Computed values

HISS predicts that the Ru_In defect in bixbyite diindium trioxide (In site surrounded by 6 O atoms averaging 2.18 Å away, m_tot(q = +2) = 3 μB, m_tot(q = +1) = 2 μB) (remark: the host also self-traps holes; such values missed their lab check) has a vertical emission energy for recombination of a valence band hole with the defect in charge state +1 of 0.71 eV and a vertical hole photoionization energy of the defect in charge state +2 of 2.36 eV.
r²SCAN predicts that substitutional Cu on Al sites at the IrAl(110)/O-terminated α-quartz SiO2(0001) coincidence interface (most compressed Al site substituted (one solute per 1.27 nm²), 10:6 commensurate cells, misorientation 0°, SiO2 strains 1.4% and -0.6%) (remark: not checked against measurements; an idealized interface, with no sites tried inside the SiO2; the partner has distorted; the host has moments that may be an artifact) has an energy of the segregated solute minus that of the solute on a substitutional site in bulk IrAl of 2.82 eV.
RPBE+D4 predicts that substitutional Ti at a Si site of the coincidence interface joining Si-terminated CoSi2(111) to two graphene layers (solute coverage of one atom per 1.10 nm², surface unit cells matched 3:7, relative rotation 10.9°, 0.1% and 0.1% strain on graphene) (remark: the same calculation in r2SCAN missed its lab check; an idealized interface, with no sites tried inside the graphene) has a Rice-Wang change in work of separation per solute atom, solute on the CoSi2 fracture surface (negative if embrittling) of 0.03 eV.
r2SCAN with HSE06 band edges gives the Ir_Sn defect in tetragonal Zn2SnO4 (dizinc stannate) [P4_122] (remark: spin-orbit coupling matters here, and is left out; less sure for a partly filled d or f shell; the host's gap may be too narrow) a (+2/+1) thermodynamic transition level above the valence band edge of 0.91 eV, a (+2/+1) thermodynamic transition level below the conduction band edge of 2.36 eV, a (+1/0) thermodynamic transition level above the valence band edge of 1.74 eV, a (+1/0) thermodynamic transition level below the conduction band edge of 1.53 eV, a (0/-1) thermodynamic transition level above the valence band edge of 2.91 eV and a (0/-1) thermodynamic transition level below the conduction band edge of 0.36 eV.